DFT results

Q: What does PBEsol on rescaled r2SCAN geometries give for interstitial B in TiAl [P4/mmm] (most stable site, B next to 2 Al and 4 Ti, B taken from B2H6 with release of H2) (remark: not checked against measurements; run without spin, though r2SCAN would give the crystal moments)?
A: The dissolution energy neglecting zero-point vibrations is 0.11 eV and the zero-point-corrected dissolution energy (zero-point term from r²SCAN) is -0.21 eV.